Computed values

crystal & space group & theory & remark & highest phonon wavenumber at q = 0 (without LO–TO splitting) [cm-1] \\
\hline
MoIrSi & Imma & MACE-MPA-0 (machine-learned potential) & without LO-TO splitting & 318 \\
Zr$_2$AlN & R$\bar{3}$m & DFT (PBEsol) & without LO-TO splitting & 530 \\